## Ag2MgSiSe3S (Cm)
DFT (r2SCAN) results
electron m* (∥ b): 0.19 mₑ
m_e* at 5° from a: 0.20 mₑ
electron effective mass at 5° from the normal to the ab plane: 0.22 mₑ

## Al2Ni6Ho3 (#229)
DFT (r2SCAN) results
g(E_F): 0.53 per eV per atom

## SnTi4GeC2 (#187)
DFT (r2SCAN) results
density of states at the Fermi energy including spin-orbit interaction: 0.40 per eV per atom

## AuCs2F4 (#123)
DFT (r2SCAN) results
mean Bader atomic volume of cesium: 34.4 Å³
mean Bader atomic volume of gold: 22.6 Å³
mean Bader atomic volume of fluorine: 16.5 Å³

## Pt2RhNb (#123)
DFT (r2SCAN) results
interband imaginary permittivity ε″ at 0.5 eV: 41
interband imaginary permittivity ε″ at 0.75 eV: 53
interband imaginary permittivity ε″ at 1 eV: 40
interband imaginary permittivity ε″ at 1.25 eV: 31
interband imaginary permittivity ε″ at 1.5 eV: 30
interband imaginary permittivity ε″ at 2 eV: 42

## NbRu (P4/mmm)
DFT (r2SCAN) results
remark: elastically unstable
elastic tensor component C11: 235 GPa
elastic tensor component C12: 285 GPa
elastic tensor component C13: 203 GPa
elastic tensor component C33: 307 GPa
elastic tensor component C44: 68.3 GPa
elastic tensor component C66: 56.7 GPa

## Al20Cr2Ca (#227)
DFT (r2SCAN) results
volume dependence of the magnetic moment, ∂ln m/∂ln V: 3.40
bulk modulus B: 88.3 GPa

## Y4Rh7Bi6 (Im-3m)
DFT (r2SCAN) results
shortest Rh–Bi distance: 2.78 angstrom
shortest Y–Rh distance: 3.16 angstrom